Simulation summary

r2SCAN with spin-orbit coupling run on Tl2Y2SnS5 in R3m, rhombohedral finished: share of the conduction edge's spins on one axis in r2SCAN = 99 %, valley splitting of the valence edge in r2SCAN = 0.000 meV
r2SCAN with spin-orbit coupling run on BiSeI (bismuth selenoiodide) in P3m1, trigonal finished: share of the conduction edge's spins on one axis in r2SCAN = 50 %, valley splitting of the valence edge in r2SCAN = 0.000 meV